DFT results

MgZrCdTl (Pmmm, orthorhombic) by r2SCAN -> Tl 6p PDOS per atom integrated over occupied states 2.9, thallium 6p band centre (filled states only, Fermi level at zero) -2.56 eV
Sr2MgIn (P4/mmm, tetragonal) by r2SCAN -> ΔE_f -0.32 eV atom⁻¹